Computed values

With TASK, we obtain for the F-decorated V_O near the interface of Al-doped HfO2/SiO2 on Si(001) (0.5 Å into the amorphous SiO2 from interface 2, the first interface of SiO2 with HfO2) (remark: one site in one model; shallow levels aren't counted; the passivant doesn't stay bonded at the defect; includes a wider rearrangement of the stack) a preferred charge state for a Fermi level at the Si valence-band edge of 1 e and an equilibrium charge state at E_F = E_C in Si of -1 e.
Calculations on interstitial H near the interface of Si3N4 on Si(111) (0.6 Å into the amorphous Si3N4 from interface 1, bonded to 1 N at charge +1, bonded to 1 Si at charge -1) with HISS (remark: one site in one model; shallow levels aren't counted) yield a preferred charge state for a Fermi level at the Si valence-band edge of 1 e and an equilibrium charge state at E_F = E_C in Si of -1 e.
Calculations on interstitial H near the interfaces of the Hf0.5Zr0.5O2/SiO2/Si(001) structure (depth 2.3 Å in the amorphous Hf0.5Zr0.5O2, from interface 2 (the first interface between SiO2 and Hf0.5Zr0.5O2), 1 O neighbours in charge state +1, 2 Hf in charge state -1) with HISS (remark: one site in one model; shallow levels aren't counted; includes a wider rearrangement of the stack) yield a preferred charge state for a Fermi level at the Si valence-band edge of 1 e and an equilibrium charge state at E_F = E_C in Si of -1 e.
Calculations on a near-interface Si vacancy in Al2O3/Si(001) (site coordinated to 4 Si in the Si layer, 8.6 Å below its upper (001) interface with Al2O3 (interface 1)) with TASK (remark: one site in one model; shallow levels aren't counted; a nearby site is lower; a lower state of another sort isn't counted; the defect moves or rebonds away from this site) yield a preferred charge state for a Fermi level at the Si valence-band edge of 0.00 e and an equilibrium charge state at E_F = E_C in Si of -2 e.
With r²SCAN, we obtain for an N-decorated regular Si-Si bond near the Si4O5N2/Si(001) interface (1.0 Å from interface 1 on the Si side) (remark: one site in one model; shallow levels aren't counted) a preferred charge state for a Fermi level at the Si valence-band edge of 0.00 e and an equilibrium charge state at E_F = E_C in Si of -1 e.
Calculations on a regular Si-Si bond with added N near the SiO2/Si(001) interface (model 2) (1.9 Å from interface 1 on the Si side) with HISS (remark: one site in one model; shallow levels aren't counted; the defect moves or rebonds away from this site) yield a preferred charge state for a Fermi level at the Si valence-band edge of 1 e and an equilibrium charge state at E_F = E_C in Si of 0.00 e.
Calculations on interstitial H near the interfaces of the ZrO2/SiO2/Si(001) structure (2.1 Å into amorphous SiO2 from interface 2, the first SiO2/ZrO2 interface, bonded to 1 O at charge +1 and to 1 Zr at charge -1) with HISS (remark: one site in one model; shallow levels aren't counted) yield a preferred charge state for a Fermi level at the Si valence-band edge of 1 e and an equilibrium charge state at E_F = E_C in Si of -1 e.